First-principles data

compound	system	functional	remark	dissociation energy ΔE_diss (intact molecule → two hydroxyls) [eV]
one absorbed water molecule (undissociated or split into a hydroxyl pair) in amorphous InGaZnO₄ at a reduced mass density of 5.53 g/cm³	at a site beside a void where it rests at charge 0 as two hydroxyls, with O bonded to Zn at 1.92 Å, In at 2.13 Å, and O bonded to Zn at 1.89 Å, Zn at 1.93 Å	DD-PBE0	a learned potential made the glass; not checked against measurements, and a related check on crystals missed; one site in one model	-0.29